| Crystal | Case | Method | Remark | Transition level above valence band of 4H-SiC (+2/0) [eV] |
|---|---|---|---|---|
| Si dangling bond (backed by three C) with added SH near the interface of Al2O3 on 4H-SiC(0001) | depth 0.9 Å in the 4H-SiC, Al₂O₃ on Si-face (0001), interface 1 | DFT-HSE06 | one site in one model; a lower structure may be missing; the passivant also bonds to other atoms; the passivant doesn't stay bonded at the defect; the defect moves or rebonds away from this site; a nearby site is lower; a lower state of another sort isn't counted; its depth differs with its charge; this method missed its lab check | 0.66 |
| C_Si near the SiO₂/4H-SiC polar-face interfaces (model 3) | interface 2: SiO₂ on C-face 4H-SiC(0001̄), depth in SiC: 1.6 Å, nearest neighbors of site: 4 C | HISS | one site in one model; the same calculation in HSE06 missed its lab check | 0.33 |